Computed values

underdense amorphous InGaZnO4 of density 4.75 g/cm³, Zn atom (neighbours O at 1.83, 1.90 and 2.06 Å; nearest metal In at 2.86 Å), quenched structure 6, no defects | LAK ΔSCF on r2SCAN geometries (remark: not checked against measurements; a learned potential made the glass) | ΔE_B(Zn 2p) with respect to the pristine-film Zn average 0.52 eV
clean Ru(0001), reaction HfCl4 → HfCl3* + Cl* at a full inhibitor layer of trimethylamine (bound by NMe3 → C3H8N* + ½ H2; 3.2 per nm²), A = 1.57 nm² per cell | r2SCAN+rVV10 (remark: the inhibitors move aside, over an unknown barrier) | Bader net atomic charge of the reacting Hf at the saddle point 2.15 e | Bader net atomic charge of the reacting Cl at the saddle point -0.60 e
AlMe adsorbed on hydroxylated α-Al2O3(0001), with 15.3 bridging OH per nm², associative (non-dissociative) adsorption at 0.73 nm⁻² | RPBE-D3//r2SCAN+rVV10 (remark: not checked against measurements; at best metastable, as a reacted form is lower in r2SCAN+rVV10; a bond of the surface opens) | adsorption energy, defined as E(adsorbate/surface) − E(surface) − E(free adsorbate) -0.72 eV
titanium monosilicide (Pnma), V_Si–C complex, carbon with 7 Ti and 2 Si in its coordination shell | RPBE on rescaled r2SCAN geometries (remark: not checked against measurements) | interstitial C–vacancy binding energy without zero-point correction (positive = attractive) 2.13 eV | vacancy trap binding energy for the carbon interstitial (attraction positive, r2SCAN ZPVE included) 2.18 eV
molybdenum (Im-3m), (7 7 -2) surface plane, non-reconstructed, misoriented from the (110) plane | r2SCAN+rVV10 on rescaled PBEsol geometries (remark: not checked against measurements) | vacuum work function 4.40 eV
the gas-phase dissociative ionization e⁻ + ZrCl4(SMe2) → ZrCl3(SMe2) + Cl⁺ + 2 e⁻ | PBE0-D3(BJ)//ωB97X-D3(BJ) (remark: not checked against measurements) | thermochemical threshold E_th(0 K) 17.64 eV
the aqueous cleavage of the Si-O bond of Si(OSiH3)2(OCH3)-OSiH3 (a cluster model of SiO2) by HF, 3 further explicit waters, etchant at 1 mol/L, associative path | ωB97M-V/C-PCM//B3LYP-D4 (remark: this method missed its lab check) | reactant-complex free energy at 25 °C, referenced to the free reactants 32.9 kJ/mol | first transition-state free energy with respect to infinitely separated reactants (silicon–fluorine bond formation and hydrogen transfer, 25 °C) 72.2 kJ/mol | relative Gibbs energy of intermediate 1 (adduct, 25 °C, separated reactants = 0) 63.6 kJ/mol | G(INT2, adduct) − G(separated reactants) at 25 °C 47.6 kJ/mol | Gibbs free energy of the product complex relative to the separated reactants at 25 °C 35.2 kJ/mol
elemental silicon (Fd-3m), ordered alloy with Pb substituting for 1 of 16 Si atoms, electrically neutral F-43m cell of Si15Pb, shear loading along [11-2] on (111), fully relaxed apart from the imposed shear | r2SCAN | strain normal to the shear plane at 21% shear strain 0.1 % | strain normal to the shear plane at 24.5% shear strain 0.0 % | strain normal to the shear plane at 28% shear strain -0.3 % | strain normal to the shear plane at 31.5% shear strain -0.6 % | strain normal to the shear plane at 35% shear strain -0.9 % | strain normal to the shear plane at 38.5% shear strain -1.2 %
one Mo atom on a substrate-free InSe single layer with an isolated Se vacancy in the uppermost Se plane | rev-vdW-DF2 on r2SCAN+rVV10 geometries (remark: the same calculation in r2SCAN+rVV10 missed its lab check; the highest hop lies on one face, not in the crossing) | penetration transition-state energy vs. free atom -1.63 eV | energy relative to an adatom on the pristine sheet at the transition state for passing through -0.36 eV
ionizing collision of an electron with a free TaCl5(CO) molecule producing TaCl4(CO) + Cl⁺ + 2e | ωB97M-V//ωB97X-D3(BJ) (remark: not checked against measurements) | thermochemical threshold E_th(0 K) 16.40 eV
W/o-Hf0.5Zr0.5O2/W stack in short circuit ((001)-oriented Pca2_1 film, (110)-oriented metal), 8 cation planes thick, ordered alloy, bcc W strained to fit the film, abrupt single-domain model, polarization counted from cubic fluorite, polarized from bottom to top, with one O moved from the film's outermost layer into the electrode at the top interface, one per 79 Å², neutral cell | RPBE on r2SCAN+rVV10 geometries (remark: not checked against measurements; an unfinished lab check has two electrodes in the wrong order) | energy to transfer that O atom into the electrode 3.34 eV
bixbyite indium sesquioxide, V_{In}–Ga_{In}, charge 0, spin 1/2, on the In site with 6 O at a mean 2.19 Å and the In site with 6 O at a mean 2.19 Å, about C1 symmetry, nucleus: In with 6 O at 2.09 to 2.49 Å, 2.49 Å from the atom with the most spin | PBEsol on HSE06 geometries | quadrupolar coupling constant C_Q of ¹¹⁵In 258 MHz | net spin within the atom's Voronoi cell -0.001 electrons
P4mm PbTiO3(001) slab between two SrO-terminated SrRuO3(001) electrodes held at the same potential, 17 cation planes thick, ending in TiO2, cubic perovskite SrRuO3 strained to fit the film, abrupt single-domain model, with Hf in place of all the outermost cations at its top interface, polarized toward the top interface | r2SCAN+rVV10 (remark: not checked against measurements; sensitive to spin; a band edge is near the Fermi level in r2SCAN+rVV10, so carriers may spill into the film) | internal electric field along the film normal (positive along the polarization) -4.6 MV/cm
the gas-phase protolysis Ir(CH2CHCH2)(CO)3 + HI → IrI(CO)3 + CH3CHCH2 | ωB97M-V//ωB97X-D3(BJ) (remark: this method missed its lab check on activation energies; part of the path wasn't followed, so the barrier may be higher) | singlet TS enthalpy relative to isolated reactants (T = 298 K) 31.8 kJ/mol
indium(III) phosphide (F-43m), [210] tensile deformation with full transverse and shear relaxation | r2SCAN | lateral strain normal to both the tensile axis and [001] at 1% elongation -0.2 % | lateral strain normal to both the tensile axis and [001] at 2.5% elongation -0.4 % | lateral strain normal to both the tensile axis and [001] at 5% elongation -0.7 % | lateral strain normal to both the tensile axis and [001] at 7.5% elongation -0.9 % | lateral strain normal to both the tensile axis and [001] at 10% elongation -0.9 % | lateral strain normal to both the tensile axis and [001] at 12.5% elongation -0.8 %
solid In(C5H6ClO2)3 (C5H6ClO2 has SMILES CC(=O)C(Cl)=C(C)[O-]), molecular solid in C2/c, primitive cell of 2 formula units, assumed to pack like the corresponding iron compound | PBE0-D4//rev-vdW-DF2 (remark: the same calculation in rev-vdW-DF2 missed its lab check on differences between like compounds) | ΔE_sub (static, no vibrations) 139.6 kJ/mol | latent heat of sublimation at 298 K, estimated by subtracting 2RT from the static energy 134.7 kJ/mol | dispersion component (D4) of the static energy of sublimation 160.6 kJ/mol
reaction [CdF(H2O)5]⁺ (octahedral, singlet) → [CdF(H2O)4]⁺ (trigonal bipyramidal, singlet) in water, balanced with H2O(l) | LC-ωPBE-D3(BJ)/SMD//B3LYP-D4 with no outer waters (remark: not checked against measurements) | ΔG° at 25 °C 1.0 kJ/mol
interstitial H in amorphous Ga2O3, charge +1, as a hydroxyl whose O is bonded to Ga at 2.05 Å, Ga at 2.12 Å, Ga at 2.19 Å, with the next O 1.91 Å from H | r2SCAN (remark: a learned potential made the glass; this method's wavenumbers just missed their lab check) | O-H stretching mode frequency (harmonic) 3497 cm^-1 | O–H bond distance 0.979 Å | Q_B(H) 0.61 e
TiO2:Mg (rutile, 1 Mg_Ti + 1 V_O in 8 f.u.), lowest-energy arrangement considered, 0% biaxial epitaxial strain, (110) film, space group Cm, No. 8 | r2SCAN+rVV10 (remark: not checked against measurements; for one orientation of the dopants) | average Mg bond length 1.989 Å | shortest Mg bond length 1.973 Å | effective CN of Mg atoms 5 | largest Mg displacement magnitude u_max from ideal positions 0.14 Å | average Ti bond length 1.931 Å | shortest Ti bond length 1.745 Å
AlNTi2 (P6_3/mmc), Co_{N} center | r2SCAN | q_Bader(Co) -1.78 e | Co magnetic moment 0.26 μB | V_rel 16.1 Å^3 | shortest Co-Ti interatomic distance 2.20 Å
TiO2:Al (rutile, 2 Al_Ti + 1 V_O in 16 f.u.), (110) film commensurately strained to a MoO2 substrate, minimum-energy configuration among those examined, C2, ideal rutile axes ordered a ≤ b | r2SCAN+rVV10 (remark: not checked against measurements; the rutile cell can't hold a distortion that may lower it; for one orientation of the dopants) | a-axis length 4.748 Å | b-axis length 4.748 Å | c 2.781 Å | V/Z 31.33 Å^3 | max. cell-angle deviation from 90° 1.3 °
wurtzite-type AlN with Sc substituting 33.3% of the cations in c-axis-oriented columns, fully relaxed Al32Sc16N48 supercell | r2SCAN+rVV10 | ρ 3.388 g/cm^3 | effective frequency of polar phonons polarized perpendicular to c 616 cm^-1 | effective polar phonon frequency for E ∥ c 496 cm^-1
wz-ZnO with a cation-site Ca concentration of 41.7%, σ = 0, single SQS configuration, Zn28Ca20O48 | LDA (remark: not checked against measurements) | static dielectric constant perpendicular to c at fixed strain 8.57 | ε_∥(0) for E ∥ c at fixed strain 12.39
amorphous-phase HfO2, θ(F) = 6.7 nm⁻², reaction Hf* + 4 F* + H(Me2amd)(g) → Hf vacancy + HfF3(Me2amd)(g) + HF(g) (Me2amd = N,N'-dimethylacetamidinate) at a top Hf atom (originally bonded to 5 F and 1 O), surface area of 1.19 nm² per cell | r2SCAN+rVV10 (remark: this method missed its lab check on which materials etch; one patch of a glass that a learned potential made; the surface is metastable, as it has a lower form) | ΔE_overall per atom removed 4.51 eV
Ir(111) surface with a 1/4 ML (2×2) oxygen overlayer in fcc hollow sites, N atom (in H4NSi3; bonded to 3 Si, and to Ir of the surface) of reacted trisilylamine (split into H4NSi3 (on Ir and O) and 5 × H (on Ir)), 0.98 nm⁻² coverage | RPBE ΔSCF on r2SCAN+rVV10 geometries (remark: not checked against measurements; other products may be lower) | N 1s chemical shift from nitrogen bonded to 3 Si in the free SiH3(NSi2H6) molecule, vacuum-referenced by adding the adsorbate-free surface's work function -0.91 eV
amorphous SiO2 with one OH group to six Si (modelled as Si36O75H6), reaction Si-OH + HF → Si-F + H2O of one molecule with one Si-OH bond, at one 1.61 Å bond picked as typical, with the attacked Si bonded to 4 O, and the leaving O to 1 H and 1 Si at an angle of 127° to the bond | r2SCAN+rVV10 (remark: this method missed its lab check on reaction energies; the glass is a bond-switching model) | free energy change of the reaction at 25 °C with the by-product evolved as gas and every gaseous species at 1 bar -0.30 eV | free energy change of the reaction at 400 °C with the by-product evolved as gas and every gaseous species at 1 bar -0.34 eV | free energy change of the reaction at 900 °C with the by-product evolved as gas and every gaseous species at 1 bar -0.36 eV
AlHf (Cmcm), anti-site disordering, LRO parameter 0.75, ordered = 1, random = 0, no phonons, orientation-averaged | r2SCAN + Kubo-Greenwood on PBEsol geometries (remark: not checked against measurements; a cell changed shape, which a film might not allow) | ρ_res 162 uOhm cm
amorphous organosilicate dielectric (SiCOH) averaging 0.67 methyl groups per silicon atom (simulated as Si27C18O45H54), one Ar atom, at the bottleneck in one periodic cell, closest contact 2.60 Å between Ar of the gas and H of the glass, opening centred 1.54 Å from the nearest atom of the undisturbed structure | transition-state theory on r2SCAN+rVV10 (remark: not checked against measurements; the glass is a bond-switching model; uncertain by an order of magnitude or more; a real film may be far more permeable) | common logarithm of that cell's permeation coefficient in mol/(m s Pa) for a dilute gas at 25 °C -18.6 | common logarithm of that cell's permeation coefficient in mol/(m s Pa) for a dilute gas at 200 °C -16.7 | common logarithm of that cell's permeation coefficient in mol/(m s Pa) for a dilute gas at 400 °C -15.7
Al7GaN8 (Cm), C_{Ga} center, chemically ordered alloy | DD-RSH-CAM (remark: a charge may not be stable; this method missed its lab check) | (1+/0) charge transition level above the VBM 4.40 eV | (1+/0) charge transition level below the CBM 1.59 eV | (0/1-) charge transition level above the VBM 4.57 eV | (0/1-) charge transition level below the CBM 1.41 eV
SiMe3Cl adsorbed on bare α-quartz SiO2(0001), closed by siloxane bridges, associative (non-dissociative) adsorption at 0.70 nm⁻² | rev-vdW-DF2//r2SCAN+rVV10 (remark: not checked against measurements) | adsorption energy, defined as E(adsorbate/surface) − E(surface) − E(free adsorbate) -0.32 eV
SiCH2CHCH2 adsorbed on the Co/Si-terminated CoSi(100) surface | rev-vdW-DF2 (remark: this method missed its lab check) | E_form (ref. CH4(g), SiH4(g), H2(g)) 1.48 eV
SiI2N(CH3)2 on the Si-terminated (10-12) surface of TaSi2 | rev-vdW-DF2 (remark: this method missed its lab check) | formation energy with respect to gaseous CH4, NH3, SiH4, HI and H2 -1.77 eV